Simulation summary

According to r2SCAN+D3(BJ), NaCd$_2$GaSe$_2$S$_2$ (space group Fmm2, orthorhombic) has a mean clamped-ion dielectric constant of 5.264 and a mean long-wavelength refractive index of 2.294.

At the LDA level, Sr$_2$InO$_3$H (space group I4mm, tetragonal) shows a mean clamped-ion dielectric constant of 4.202, a mean long-wavelength refractive index of 2.050 and a double refraction (n$_e$ − n$_o$) of 0.019.

According to AK13, Cs$_2$TlInTe$_2$ (space group Pm, monoclinic) (periodic 1/1 multilayer) has a mean clamped-ion dielectric constant of 5.216 and a mean long-wavelength refractive index of 2.284.

At the N12 level, ordered MgSe$_{0.5}$Te$_{0.5}$ (space group P4/mmm, tetragonal) (remark: doubtful) shows a mean clamped-ion dielectric constant of 8.132 and a mean long-wavelength refractive index of 2.852.

According to r2SCAN, Ga$_2$AlBP$_4$ (space group R3m, rhombohedral) ((11-20) in-plane biaxial strain of -2.25%, no out-of-plane cell relaxation) (remark: doubtful) has a mean clamped-ion dielectric constant of 8.990 and a mean long-wavelength refractive index of 2.998.

According to r2SCAN+D3(BJ), As$_2$O$_3$ (arsenious oxide) (space group P31c, trigonal) (at p = 5 GPa) has a mean clamped-ion dielectric constant of 4.754, a mean long-wavelength refractive index of 2.180 and a double refraction (n$_e$ − n$_o$) of 0.237. In experiments on As2O3 (claudetite) at ambient pressure, the refractive index is 1.92 (biaxial crystal). In experiments on As2O3 (claudetite, P21/c) at ambient pressure, the size of the birefringence is 0.14 (greatest minus least index).

According to r2SCAN+D4, K$_6$Au$_4$BrCl (space group I4/mmm, tetragonal) (remark: doubtful) has a mean clamped-ion dielectric constant of 4.808 and a mean long-wavelength refractive index of 2.193.

At the r2SCAN+D3(BJ)-ATM level, Cs2CaTeS (space group Ima2) shows a mean clamped-ion dielectric constant of 3.528 and a mean long-wavelength refractive index of 1.878.